Calculations on AuPd3 in I4/mmm ((100) in-plane biaxial strain of -0.75%) with PBEsol+DMFT yield a largest lasting moment of a d shell in the paramagnet of 0.113 μB, a largest instantaneous moment of a d shell of 0.694 μB and a mass enhancement of the quasiparticles of 1.200.